## wurtzite Al0.67Sc0.33N with Mg on 2.08% of the cation sites and Hf on 2.08% of the cation sites, stress-free, one quasi-random Al30Sc16HfMgN48 cell, single domain
DFT (PBEsol) results
remark: the same calculation in r2SCAN+rVV10 missed its lab check
d33: 34.8 pm/V
d31: -12.3 pm/V
d15: -2.4 pm/V
effective d33,f of a film clamped by its substrate, along c: 16.12 pm/V

## w-Ga$_{0.75}$Sc$_{0.25}$N:Gd with Gd at 16.7% of cation sites, stress-free, one quasi-random Ga28Sc12Gd8N48 cell, single domain
DFT (LDA) results
remark: the same calculation in r2SCAN+rVV10 missed its lab check
d33: 23.9 pm/V
d31: -9.4 pm/V
d15: -4.6 pm/V
effective d33,f of a film clamped by its substrate, along c: 11.69 pm/V